Computed values

CoIn$_2$ (P4/mmm, no. 123) / DFT (r2SCAN) / mean Bader atomic volume of cobalt: 14.5 Å³ / mean Bader atomic volume of indium: 22.1 Å³
Ba$_2$GaAl$_2$ (C2/m, no. 12) / DFT (r2SCAN) / mean Bader atomic volume of barium: 32.0 Å³ / mean Bader atomic volume of gallium: 36.8 Å³ / mean Bader atomic volume of aluminum: 31.3 Å³
Pd$_6$Pt$_2$Bi (C2/m, no. 12) / DFT (r2SCAN) / mean Bader atomic volume of palladium: 15.3 Å³ / mean Bader atomic volume of platinum: 17.5 Å³ / mean Bader atomic volume of bismuth: 17.1 Å³
CaScPuO$_6$ (P$\bar{3}$1c, no. 163) / r2SCAN+U / mean Bader atomic volume of calcium: 12.5 Å³ / mean Bader atomic volume of scandium: 8.6 Å³ / mean Bader atomic volume of plutonium: 13.0 Å³ / mean Bader atomic volume of oxygen: 15.3 Å³